With r²SCAN, we obtain for amorphous Sn75Ga17In8 oxide (remark: a learned potential made the glass) a static dielectric constant of 13.171.
With r²SCAN, we obtain for Se0.65Si0.35 glass (remark: a learned potential made the glass) a static dielectric constant of 6.083.
Calculations on Hf0.71Ta0.12Al0.1Zr0.07O2.01 glass with r²SCAN (remark: a learned potential made the glass) yield a static dielectric constant of 18.431.
With r²SCAN, we obtain for Te0.35Se0.31Ge0.26In0.08 glass (remark: a learned potential made the glass) a static dielectric constant of 17.078.
With r2SCAN+rVV10, we obtain for S0.28Te0.26Sb0.24Se0.22 glass (remark: a learned potential made the glass) a static dielectric constant of 33.9.
With r²SCAN, we obtain for ZnInOx glass (Zn:In = 56:44) (remark: a learned potential made the glass) a static dielectric constant of 15.113.
Calculations on S0.75Ge0.19Se0.06 glass with r²SCAN (remark: a learned potential made the glass) yield a static dielectric constant of 5.365.
With r²SCAN, we obtain for Al0.74B0.26Ox glass (remark: a learned potential made the glass) a static dielectric constant of 7.067.
Calculations on Ta0.54Nb0.24Zr0.22O2.39 glass with r²SCAN (remark: a learned potential made the glass) yield a static dielectric constant of 21.670.
Calculations on Zr0.6Al0.28Hf0.12O1.86 glass with r²SCAN (remark: a learned potential made the glass) yield a static dielectric constant of 20.225.
Calculations on O-Si-Ca-Mg glass (20 at.% Si, 10 at.% Ca and 10 at.% Mg, balance O) with r²SCAN (remark: a learned potential made the glass) yield a static dielectric constant of 7.65 and an electronic dielectric constant of 2.61.
Calculations on S0.79Ge0.21 glass with r²SCAN (remark: a learned potential made the glass) yield a static dielectric constant of 5.339.
Calculations on amorphous Si52B37Mg11 oxynitride with 17% N with r²SCAN (remark: a learned potential made the glass) yield a static dielectric constant of 4.812.
With r²SCAN, we obtain for Se0.71Ge0.2S0.09 glass (remark: a learned potential made the glass) a static dielectric constant of 7.494.
With r²SCAN, we obtain for aluminum silicon hafnium oxynitride glass (Al0.66Si0.28Hf0.06O1.094N0.384) (remark: a learned potential made the glass) a static dielectric constant of 8.686.
Calculations on silicon-carbon-nitrogen-hydrogen glass (38 at.% Si, 13 at.% C, 29 at.% N and 20 at.% H, density 2.526 g/cm³) with r²SCAN (remark: a learned potential made the glass) yield a static dielectric constant of 7.929.
Calculations on Hf0.66Sc0.2Zr0.14O1.9 glass with r²SCAN (remark: a learned potential made the glass) yield a static dielectric constant of 19.018.
With r²SCAN, we obtain for In0.7Sn0.18W0.12O1.77 glass (remark: a learned potential made the glass) a static dielectric constant of 19.370.
With r²SCAN, we obtain for Ta0.75Ti0.25O2.38 glass (remark: a learned potential made the glass) a static dielectric constant of 22.512.
Calculations on Si0.5Al0.37Ca0.13O1.69 glass with r²SCAN (remark: a learned potential made the glass) yield a static dielectric constant of 6.540.
Calculations on silicon calcium oxynitride glass (Si0.62Ca0.38O1.411N0.14) with r²SCAN (remark: a learned potential made the glass) yield a static dielectric constant of 8.328.
With r²SCAN, we obtain for Si0.83Ge0.17Ox glass (remark: a learned potential made the glass) a static dielectric constant of 4.291.
Calculations on Zr0.51Ti0.39Hf0.1Ox glass with r²SCAN (remark: a learned potential made the glass) yield a static dielectric constant of 24.229.
With r²SCAN, we obtain for Ti0.61Zn0.39O1.61 glass (remark: a learned potential made the glass) a static dielectric constant of 27.979.
Calculations on Zr0.81Al0.19O1.91 glass with r²SCAN (remark: a learned potential made the glass) yield a static dielectric constant of 21.203.
Calculations on Ge0.39Te0.28Sb0.23Se0.1 glass with r²SCAN (remark: a learned potential made the glass) yield a static dielectric constant of 34.208.
Calculations on Se-Ge-Si glass (30 at.% Ge and 30 at.% Si, balance Se) with r²SCAN (remark: a learned potential made the glass) yield a static dielectric constant of 12.375.
With r²SCAN, we obtain for aluminum silicon boron oxynitride glass (Al0.49Si0.28B0.23O1.093N0.364) (remark: a learned potential made the glass) a static dielectric constant of 6.881.
With r²SCAN, we obtain for amorphous Ti48Lu40Zr12 oxide (remark: a learned potential made the glass) a static dielectric constant of 23.600.
With r²SCAN, we obtain for hafnium silicon zirconium oxynitride glass (Hf0.67Si0.2Zr0.13O1.286N0.476) (remark: a learned potential made the glass) a static dielectric constant of 18.429.
With r²SCAN, we obtain for Al0.65Ge0.22P0.08Si0.05O1.72 glass (remark: a learned potential made the glass) a static dielectric constant of 7.830.
With r²SCAN, we obtain for amorphous Al51Si29B20 oxynitride with 11% N (remark: a learned potential made the glass) a static dielectric constant of 6.197.